r²SCAN gives Al in place of Si at the B20 CoSi(001) ∥ O-terminated α-quartz SiO2(0001) coincidence interface (one impurity atom per 1.54 nm², near-coincidence match of 8:7 surface cells, in-plane rotation 0°, misfit accommodated by straining SiO2 2.9% and 1.8%) (remark: not checked against measurements; an idealized interface, with no sites tried inside the SiO2; the partner has distorted; the host has moments that may be an artifact; the interface was relaxed in a higher electronic state) a minimum segregation energy over all sites, relative to a substitutional site in bulk CoSi (negative if bound) of -1.03 eV.
PBEsol predicts that Cl substituting for Co at the B20 CoSi(001)/N-terminated TiN(111) coincidence interface (one impurity atom per 1.15 nm², near-coincidence match of 6:15 surface cells, in-plane rotation 0°, misfit accommodated by straining TiN 1.5% and -2.4%) (remark: not checked against measurements; an idealized interface, with no sites tried inside the TiN; the interface was relaxed in a higher electronic state; the solute relaxes over 1 Å off that site) has a minimum segregation energy over all sites, relative to a substitutional site in bulk CoSi (negative if bound) of -4.03 eV.